Simulation summary

Calculations on a (11-20)-oriented Hg3SeTe2 surface (P3m1, no. 156) (slab thickness = 4.5 Å) with DFT-PBE yield a valence band maximum below the vacuum level of 4.95 eV.